{"compound": "Cs2PtXe", "space_group": "#225", "method": "HSE06", "calculated VBM–CBM gap [eV]": 2.38}
{"compound": "CsPSO6", "space_group": "P1", "method": "r2SCAN+rVV10", "calculated VBM–CBM gap [eV]": 5.87}
{"compound": "Li3BaCuSe3", "space_group": "#51", "method": "HSE06", "calculated VBM–CBM gap [eV]": 1.90}
{"compound": "LuWN3", "space_group": "#19", "method": "r2SCAN+rVV10", "calculated VBM–CBM gap [eV]": 1.11}
{"compound": "Y6Fe9Co4Sb", "space_group": "I4/mcm", "method": "r2SCAN", "calculated VBM–CBM gap [eV]": 0.00}
{"compound": "KAgTe", "space_group": "P63/mmc", "method": "DD-r2SCANH with spin-orbit coupling", "calculated VBM–CBM gap [eV]": 1.60}
{"compound": "Cu3N", "space_group": "Pm-3m", "method": "HSE06", "calculated VBM–CBM gap [eV]": 0.87, "measured": "optical gap = 1.92 eV (anti-ReO3, UV-vis absorption)"}
{"compound": "aragonite-type lanthanum borate", "method": "r2SCAN", "calculated VBM–CBM gap [eV]": 5.26}